| crystal | space group | system | method | remark | result |
|---|---|---|---|---|---|
| Cu3AgSr2Sb4 | P-4m2, #115 | neutral Sb vacancy (site 1 of 3), 30 atoms/cell | r²SCAN+SOC | - | electronic DOS in a window of about ±0.4 eV centered on the Fermi energy 0.292 states/eV per atom |
| InRbSeS | P2/m, #10 | - | HSE06 | - | density ρ 4.765 g/cm³; average distance from each atom to its closest neighbor 2.873 Å; unit-cell edge length a 6.949 Å; b-axis lattice constant 4.020 Å; unit-cell edge length c 8.106 Å; lattice parameter β (conventional cell) 106.6 degrees |
| Pd2PtCo3 | C2/m, #12 | - | MACE-MPA-0 (machine-learned potential) | without LO-TO splitting | highest phonon wavenumber at q = 0 (without LO–TO splitting) 223 cm^-1 |
| Zn3MgSr4 | Pmm2, #25 | La substitutional on Sr (next to 2 Mg and 5 Zn), 1 of 16 replaced | PBEsol | - | electronic DOS in a window of about ±0.4 eV centered on the Fermi energy 0.952 states/eV per atom |
| In2PdRh | P4/mmm, #123 | neutral antisite Pd on the Rh sublattice, 32-atom cell, chemical potentials of the pure elements | PET-OMat-S (machine-learned potential) | - | E_form -0.1 eV |
| Ga6Cu4La | P-6m2, #187 | Cd substitutional on Ga (12-fold site), 1 of 18 replaced | optB88-vdW | - | electronic DOS in a window of about ±0.4 eV centered on the Fermi energy 0.317 states/eV per atom |
| GaSiO3 | P-31m, #162 | (11-20) surface, 9.4 Å thin film | HSEsol | - | computed band-gap energy 4.7 eV |
| CuAu3In8 | P422 | - | PET-MAD-S 1.6 (machine-learned potential) | - | ω_max(Γ) of the simulation cell 153.5 cm^-1; energy of mixing ΔE_mix (reference states: AuIn2 and CuIn2, both in space group I4/mcm) 0.449 meV atom⁻¹ |